Calculated properties

DFT-LDA run on TiWC2 [R-3m] (remark: without LO-TO splitting) finished: highest phonon wavenumber at q = 0 (without LO–TO splitting) = 734 cm-1
DFT (PBEsol) run on TiZrSr₂O₆ [I4/m], strained +3.6% in shear between [100] and [001] finished: strain energy Es = 3.358 meV atom⁻¹, σ_shear = 2.796 GPa
SevenNet-l3i5 (machine-learned potential) run on HfZr₃O₈ [P-43m] finished: E_f = -3.35 eV per atom
r2SCAN meta-GGA run on SnMnCu₂Te₄ [I-42m] finished: average DOS within approximately ±0.2 eV of the Fermi level = 0.091 states/eV per atom, spin polarization near EF = -1.34 %, maximum local spin moment = 4.218 μB